When phosphorus on the indium site in zinc-blende InP (energetically preferred configuration in each charge state) is calculated with DFT (r2SCAN), the (2+/+) level relative to the valence band maximum is 0.69 eV, the ∂(ε(+2/+1) − E_VBM)/∂P is 16 meV/GPa and the d[EC − ε(+2/+1)]/dP is 70 meV/GPa.

When the reaction AgO(g) → Ag(g) + O(g) is calculated with PBE0-D3(BJ)//ωB97X-D3(BJ) (remark: not checked against measurements), the energy required to break the bond at T = 0 K is 1.91 eV.

When the step in which adsorbed Al(C2H5)3 and adsorbed RuCl4 react to give adsorbed Al(C2H5)3Cl and adsorbed RuCl3 on Al-terminated RuAl(100) is calculated with harmonic transition-state theory on optB88-vdW//rev-vdW-DF2 (remark: the same calculation in rev-vdW-DF2 missed its lab check on barriers; close to its periodic image, so may depend on the cell's size; only an estimate, as no saddle converged), the log10 of the forward rate constant in s⁻¹ at 200 °C, per site at unit coverages is 9.6, the log10 of the forward rate constant in s⁻¹ at 300 °C, per site at unit coverages is 10.1 and the log10 of the forward rate constant in s⁻¹ at 400 °C, per site at unit coverages is 10.5.

We ran PBE0-D3(BJ) on r2SCAN+rVV10 geometries on the reaction Si-H + HBr → Si-Br + H2 of one molecule with one Si-H bond in amorphous SiCN:H dielectric whose H atomic fraction is 39% (represented by Si36N22C28H54) (at one 1.5 Å Si–H bond selected for a low transition-state energy, attacked Si coordinated by 1 H, 2 N and 1 C, leaving H by 1 Si) (remark: barely checked against measurements; the glass is a bond-switching model; probably about 0.2 eV too low, to judge by coupled cluster on molecules) and found that its energy of the activated complex relative to the free gas and the bare glass is 0.53 eV and its activation energy relative to the molecule's lowest-energy state next to the bond is 1.08 eV.